crystal, symmetry, case, theory, remark, result
Ga2AlPAs2, No. 119, at 2 GPa, HSE06, -, calculated band gap Eg 2.1 eV
La2GeTiO6, R-3, -, MS0, doubtful, directional harmonic mean hole mass ⟨1/mh*⟩⁻¹ 0.566 mₑ
HfTi2AlB, No. 123, on the lattice of HfTi2InB, PBEsol, without LO-TO splitting, maximum zone-center phonon frequency (no LO-TO splitting) 684 1/cm
MgZnO2, P3m1, -, PBEsol on HSE06 bands with spin–orbit coupling, -, "300 K electron mobility averaged over x, y and z 200.5 cm²/(V s); μn (⊥ c, T = 300 K) 225.4 cm²/(V s); electron mobility (∥ c, 300 K) 150.7 cm²/(V s)"
Ca2Co3Zn, No. 166, -, r2SCAN, -, lowest ω_opt(Γ) (< 0 if imaginary) 120.2 1/cm
Hf2Nb2Ga, I4/mmm, -, r2SCAN, -, formation energy per atom -0.2 eV/atom
Al2SbAs, No. 123, +2.4% uniaxial strain along [110], r2SCAN, doubtful, strain energy 3.709 meV/atom
K2SrSnS4, No. 121, -1.5% biaxial strain in the (001) plane, r2SCAN, -, cell volume per atom 26 Å³ per atom